DFT results

| Crystal | Case | Theory | Remark | log10 k for the surface reaction of the adsorbed reactant (k in s⁻¹, 100 °C) | log10 k for the surface reaction of the adsorbed reactant (k in s⁻¹, 200 °C) | log10 k for the surface reaction of the adsorbed reactant (k in s⁻¹, 300 °C) | log10 k for the surface reaction of the adsorbed reactant (k in s⁻¹, 400 °C) |
|---|---|---|---|---|---|---|---|
| α-cristobalite SiO$_2$(101) with a single-silanol density of 4.9 nm⁻² | reaction O-H* + SiCl4 + MeNH2 → O-SiCl3* + MeNH2·HCl (first ligand exchange), 1.63 nm² cell | transition-state theory on HSE06-D3(BJ)//r2SCAN+rVV10 with a ωB97M-V cluster correction | r2SCAN+rVV10 missed its lab check on barriers | 4.7 | 6.1 | 7.0 | 7.6 |